First-principles data

crystal & space group & case & method & theoretical band gap [eV] \\
\hline
tetragonal GaBF4 & #121 & - & DD-RSH-CAM & 8.51 \\
tetragonal Mg4ZnO5 & #139 & (001) biaxial strain, ε = +1.2% & r2SCAN & 3.49 \\
rhombohedral Na2PtI6 & #148 & uniaxial ε_[11-20] = +3%, ε_⊥ = 0 & HSEsol & 1.64 \\
trigonal CaMg2As2 & #164 & - & MVS & 1.99 \\
rhombohedral Sc2Pd3In2 & #166 & - & HSE12s & 0.00 \\
SrPb3S4 & R-3m & +1% uniaxial strain along [1-100] & HSE06 & 1.46 \\
SnPbGe3Si3 & Pm & +1.6% biaxial strain in the (001) plane & GAM & 0.00 \\
orthorhombic ScCo2B2 & #70 & - & HSE06 & 0.00 \\
trigonal K2H2I3Br & #156 & - & r2SCAN & 4.49 \\
monoclinic Zn5S2SeTe2 & #8 & - & GW (G₀W₀@r2SCAN) & 2.26 \\
tetragonal Y2LaNi & #99 & - & r2SCAN+rVV10 & 0.00 \\
trigonal ZrW3Se7Te & #156 & - & HSE06+D3(BJ) & 0.00 \\
monoclinic Ba2N2H & #15 & - & HSE06 & 0.00 \\
NiPd4Bi & C2/m & - & HSE06 & 0.00 \\
tetragonal CaNiZnSi2 & #119 & - & HSE06 & 0.00 \\
trigonal PbWF6 & #149 & - & HSE06 & 0.00 \\
tetragonal Sr4Sb2O & #107 & - & LC-ωPBE & 5.78 \\
tetragonal CdPt5P & #123 & keeping the MgPt5P lattice & TM & 0.00 \\
orthorhombic La2Mn2O3Te2 & #71 & - & PBEsol & 0.00 \\
rhombohedral Na2CaGeCl6 & #146 & (0001) biaxial strain, ε = -0.75% & HSE06 & 5.07 \\
orthorhombic Mg2PbSnSe4 & #25 & - & HSE06 & 1.13 \\
monoclinic Sr2SnO2SeS & #8 & - & HSE06 & 3.07 \\
orthorhombic NaLi5Br2I4 & #65 & - & HSE06 & 5.13 \\
orthorhombic PTaO4 & #38 & - & sX-LDA & 2.56 \\